Computed values

Q: What does r²SCAN give for rhombohedral Tb$_{2}$FeCo$_{3}$(21$\bar{3}$1) (R$\bar{3}$m)?
A: The work function Φ is 3.15 eV.

Q: What does r²SCAN give for NiAgSn2 (P-3m1)?
A: The E$_{f}$ is -0.06 eV/atom.